At the r2SCAN+SOC level, the neutral point defect Va(Y) (14-fold site) in O1 Y4 [Pm-3m, #221] (Y-rich case, periodic cell with 35 atoms) (remark: doubtful: it includes the strain energy of another functional's geometry) shows an E_form of 1.65 eV.

At the PBEsol level, a neutral H interstitial in Mg6CdZnO8 [Cmmm] (32-atom cell, from the pure elements) shows an E_form of 2.39 eV.

According to PBEsol, the neutral point defect Ti(Hf) (next to 6 C) in C2 Hf3 N3 Ti2 [R-3m, #166] (40-atom simulation cell, with respect to the elemental phases) has an E_form of 0.17 eV.

At the optB88-vdW level, the neutral point defect Zn(Mo) in Mo1 N2 Zn1 [P63mc, #186] (32-atom simulation cell, with respect to the elemental phases) (remark: doubtful: it includes the strain energy of another functional's geometry) shows an E_form of 5.56 eV.

According to MS1, the neutral point defect Va(In) (site 2 of 2) in As2 Ga1 In1 [R3, #146] (32-atom simulation cell, with respect to the elemental phases) (remark: doubtful: it includes the strain energy of another functional's geometry) has an E_form of 2.01 eV.

At the r2SCAN+SOC level, the neutral point defect Va(Ge) (site 1 of 2) in C3 Ge2 Si3 [Pm, #6] (32-atom simulation cell, with respect to the elemental phases) (remark: doubtful: it includes the strain energy of another functional's geometry) shows an E_form of -0.42 eV.

According to r2SCAN, the neutral point defect Va(Nb) (3-fold site) in C3 Nb2 Zr2 [R3m, #160] (28-atom simulation cell, with respect to the elemental phases) has an E_form of 3.49 eV.

According to PBEsol, the neutral point defect Va(C) (next to 2 Hf, 3 Nb and 1 W) in C4 Hf1 Nb4 W1 [P-1, #2] (30-atom simulation cell, with respect to the elemental phases) has an E_form of 1.65 eV.

According to SevenNet-l3i5 (machine-learned potential), the neutral point defect Xe(i) in As2 Ge2 Hf1 Zr1 [P4mm, #99] (24-atom simulation cell, with respect to the elemental phases) has an E_form of 8.56 eV.

According to r2SCAN, the neutral point defect Cu(Al) (site 5 of 6) in Al6 Cu1 Pt3 [P3m1, #156] (40-atom simulation cell, with respect to the elemental phases) has an E_form of 1.40 eV.

At the HSE06 level, the neutral point defect Ca(Sn) in Ca3 Sn1 [P63/mmc, #194] (Sn-rich case, periodic cell with 24 atoms) (remark: doubtful: it includes the strain energy of another functional's geometry) shows an E_form of 4.82 eV.

At the PBEsol level, the neutral point defect Ti(Cu) in Co4 Cu1 Ti1 [F-43m, #216] (24-atom simulation cell, with respect to the elemental phases) shows an E_form of -1.50 eV.

According to r2SCAN, the neutral point defect Au(Zn) (8-fold site) in Au3 La2 Zn6 [P31m, #157] (33-atom simulation cell, with respect to the elemental phases) has an E_form of -0.49 eV.

At the HSE06 level, the neutral point defect Pd(S) in Pd1 Pt3 S4 [P42/m, #84] (32-atom simulation cell, with respect to the elemental phases) (remark: doubtful: it includes the strain energy of another functional's geometry) shows an E_form of 2.89 eV.

According to HSE06, the neutral point defect Va(O) in Al1 C1 O1 Y1 [P63mc, #186] (32-atom simulation cell, with respect to the elemental phases) (remark: doubtful: it includes the strain energy of another functional's geometry) has an E_form of 6.26 eV.

According to optPBE-vdW, the neutral point defect Va(Cu) in As4 Cu1 Hf2 [P-4m2, #115] (28-atom simulation cell, with respect to the elemental phases) (remark: doubtful: it includes the strain energy of another functional's geometry) has an E_form of 0.16 eV.

At the SOGGA level, the neutral point defect Sc(Pd) in Ga4 Pd1 Sc5 [P4/mmm, #123] (40-atom simulation cell, with respect to the elemental phases) (remark: doubtful: it includes the strain energy of another functional's geometry) shows an E_form of 2.32 eV.

At the PBEsol level, a neutral Ge vacancy (site 1 of 2) in Ge2HfTiO6 [R3m] (40-atom cell, from the pure elements) shows an E_form of 2.71 eV.

According to r2SCAN, the neutral point defect F(i) in Cd5 Se3 Te4 Zn2 [P1, #1] (28-atom simulation cell, with respect to the elemental phases) has an E_form of -1.96 eV.

According to PBEsol, a neutral Sb vacancy (site 2 of 7) in Ga6AlSb7 [Cm] (42-atom cell, from the pure elements) (remark: doubtful) has an E_form of 2.62 eV.

At the SevenNet-l3i5 (machine-learned potential) level, the neutral point defect Va(In) (site 1 of 2) in Al1 B1 In2 Sb4 [P1, #1] (32-atom simulation cell, with respect to the elemental phases) shows an E_form of 0.52 eV.

According to rev-vdW-DF2, the neutral point defect Va(As) (6-fold site) in As2 Ca2 Cd1 [Cmc21, #36] (30-atom simulation cell, with respect to the elemental phases) (remark: doubtful: it includes the strain energy of another functional's geometry) has an E_form of 2.27 eV.

According to MACE-MPA-0 (machine-learned potential), the neutral point defect Va(Ba) in Al5 Ba1 Pd2 [Immm, #71] (32-atom simulation cell, with respect to the elemental phases) has an E_form of 2.97 eV.

According to LDA, the neutral point defect Al(Ga) (site 5 of 6) in Al1 Ga6 In1 P8 [P1, #1] (32-atom simulation cell, with respect to the elemental phases) (remark: doubtful: it includes the strain energy of another functional's geometry) has an E_form of -0.13 eV.